First-principles data

## LiAgBi2Se4 (P2/m), neutral Bi vacancy (site 2 of 2), 32-atom cell, from the pure elements
r2SCAN+SOC results
remark: doubtful: it includes the strain energy of another functional's geometry
formation energy: 2.23 eV

## Zn₄Se₃Te (I-42m, #121), neutral Se-on-Te antisite defect, 32-site supercell, all Δμ = 0 relative to the elemental phases
PET-OMat-S (machine-learned potential) results
formation energy: -0.50 eV